Compound	Case	Functional	Remark	Change in adsorption energy from the clean surface (positive if weaker) [eV]
CHOH adsorbed on Ru(0001) precovered with 1.3 PhEt per nm²	1.59 nm² cell, PhEt: ethylbenzene	optB88-vdW//rev-vdW-DF2	the same calculation in rev-vdW-DF2 missed its lab check on clean surfaces; an adsorbed state may be short-lived; the clean surface's cell may differ in width	0.18
CH3 adsorbed on Mo(110) precovered with 1.7 PhEt per nm²	1.75 nm² cell, PhEt: ethylbenzene	RPBE//rev-vdW-DF2	the same calculation in rev-vdW-DF2 missed its lab check on clean surfaces; the search may have missed a lower arrangement of the layer; the clean surface's cell may differ in width	0.22